Computed values

tetragonal CsSrH2F (space group P4/mmm, #123), under 1.5 GPa | DFT (r2SCAN) | volume change: -5.171 %
tetragonal Hf2GaSb3 (space group P-4m2, #115), under 4.5 GPa | DFT (r2SCAN) | volume change: -4.033 %
Zr2Pt2GaSb (space group I-42d), at 1 GPa | hybrid DFT (HSE06) | volume change: -0.655 %
InAlPAs (space group P3m1), at 2 GPa | DFT (r2SCAN) | volume change: -2.593 %